Calculations on a single Ir-for-Ti substitution 1.8 Å under the terminating Si plane of C54 TiSi2(111) (crystal axes a, b, c in order of increasing length) with rev-vdW-DF2 (remark: the clean surface is partly reconstructed) yield a distance from Ir to the nearest Ti of 3.00 Å.